Computed values

formula  symmetry  theory  rigidity modulus [GPa]  modulus of elasticity [GPa]  measured
rhombohedral Ca₂RuO₃(OH)₃  No. 146  r²SCAN+rVV10  35  90  -
trigonal Pd₃H₂  No. 164  DFT (r2SCAN)  33  94  -
trigonal Hf₃TaFe₈  No. 156  DFT (r2SCAN)  96  240  -
monoclinic LiV₂OF₇  No. 12  r²SCAN+U+rVV10  59  141  -
rhombohedral La₄GdO₇  No. 166  DFT (r2SCAN)  38  103  -
Rb3Fe2GaO6  P21  DFT (r2SCAN)  26  69  -
Sr3Ti2VN6  P4/nmm  DFT (r2SCAN)  52  138  -
tetragonal KBa₅Fe₇O₁₆  No. 82  r²SCAN+U  28  74  -
BaZr(BO3)2  R-3  r²SCAN+rVV10  42  112  -
rhombohedral ScMoO₃  No. 161  r²SCAN+U  75  199  -
trigonal TaVB₂C  No. 156  DFT (r2SCAN)  248  586  -
cubic Ti₈Ta₁₈Mn  No. 229  DFT (r2SCAN)  53  142  -
tetragonal Mo₃MnC  No. 129  DFT (r2SCAN)  104  266  -
orthorhombic molybdenum(III) oxide (Mo₂O₃)  No. 61  r²SCAN+U  64  173  -
rhombohedral CaLuAgTe₃  No. 160  r²SCAN+rVV10  16  42  -
BaIrAl  P4/nmm  DFT (r2SCAN)  21  50  -
triclinic Ca₅Fe₂(CO₃)₈  No. 1  DFT (r2SCAN)  29  75  -
hexagonal FeCo₃Ni₃B₃  No. 186  DFT (r2SCAN)  102  268  -
Rb2CuPd2S4  Fmmm  r²SCAN+rVV10  11  29  -
NbRu6Ga5  Cmmm  DFT (r2SCAN)  106  277  -
hexagonal NiMoN₂  No. 194  DFT (r2SCAN)  73  199  -
monoclinic vanadium pentoxide (V₂O₅)  No. 15  r²SCAN+rVV10  24  59  -
Ni16OS15  P-6m2  DFT (r2SCAN)  47  123  -
orthorhombic Zr₂Cr₄Si₅  No. 72  DFT (r2SCAN)  110  254  -
V9InSn2  P42/mmc  DFT (r2SCAN)  68  171  -
triclinic Sc₃CrN  No. 2  DFT (PBEsol)  48  121  -
orthorhombic Cr₂Ru₂O₁₁  No. 59  r²SCAN+U+rVV10  26  62  -
monoclinic FeCrO₃  No. 12  r²SCAN+U  62  165  -
orthorhombic Ti₃BC₂  No. 63  DFT (r2SCAN)  174.8  420  -
orthorhombic BaSr₃Si₂  No. 31  r²SCAN+rVV10  19  47  -
corundum-type V2O3  R-3c  DFT (r2SCAN)  92  239  shear modulus 81.2 GPa (α-Al2O3 type (trigonal), single crystal, 298 K, Hill average, ultrasonic pulse)
tetragonal MnNi₄Be₂Ga  No. 123  DFT (r2SCAN)  47  130  -